formula  system  theory  remark  result
MeCHO adsorbed on dried amorphous SiO2, with strained, exposed Si and 1.4 free OH per nm²  molecular adsorption, coverage 0.69 nm⁻²  r²SCAN+rVV10  one small patch, and a learned potential made the glass; the surface is metastable, as it has a lower form; at best metastable, as a reacted form is lower in r2SCAN+rVV10  net atoms-in-molecules (Bader) charge on the adsorbate 0.03 e; adsorption-induced vacuum level shift -1.02 eV
CH2OH adsorbed on Ir(111)  -  rev-vdW-DF2  -  net QTAIM charge on the adsorbate -0.07 e; ΔWF on adsorption, 1.03 nm² per adsorbate -0.60 eV; highest-frequency harmonic mode of the adsorbate 3528 cm⁻¹
RuCp2 adsorbed on Ru(0001) precovered with 3.8 NH per nm²  1.59 nm² cell  rev-vdW-DF2  -  net QTAIM charge on the adsorbate 0.00 e; ΔΦ (after minus before adsorption) -0.22 eV; highest-frequency harmonic mode of the adsorbate 3149 cm⁻¹
Mo(PF) adsorbed on the Mo(110) surface  -  rev-vdW-DF2  some starts fell apart, so it may be short-lived  net QTAIM charge on the adsorbate -0.65 e; ΔWF on adsorption, 1.12 nm² per adsorbate -0.07 eV; highest-frequency harmonic mode of the adsorbate 688 cm⁻¹
Ta(N(CH3)2)5(NH) adsorbed on N-terminated ε-TaN(10-11)  -  rev-vdW-DF2  -  net QTAIM charge on the adsorbate -1.16 e; ΔWF on adsorption, 1.96 nm² per adsorbate -0.72 eV; highest-frequency harmonic mode of the adsorbate 3267 cm⁻¹
MeSO3H adsorbed on Si0.5Ge0.5(100)-(2×1), with one H on each dimer atom  coverage 0.82 per nm², intact  r²SCAN+rVV10  one random arrangement of the alloy  net atoms-in-molecules (Bader) charge on the adsorbate -0.06 e; adsorption-induced vacuum level shift -0.25 eV
SiH₂Cl₂(ads) on bare β-phase Mo₂N(001)  molecular adsorption, coverage 0.69 nm⁻²  r²SCAN+rVV10  the surface is metastable, as it has a lower form; at best metastable, as a reacted form is lower in r2SCAN+rVV10  net atoms-in-molecules (Bader) charge on the adsorbate 0.08 e; change in surface work function due to the adsorbate -0.04 eV
HCl adsorbed on amorphous Si₃N₄ (NH₂: 4.3 nm⁻², NH: 4.3 nm⁻²)  molecular adsorption, coverage 0.86 nm⁻²  r²SCAN+rVV10  one small patch, and a learned potential made the glass; the surface is metastable, as it has a lower form; at best metastable, as a reacted form is lower in r2SCAN+rVV10  net atoms-in-molecules (Bader) charge on the adsorbate 0.00 e; adsorption-induced vacuum level shift -0.18 eV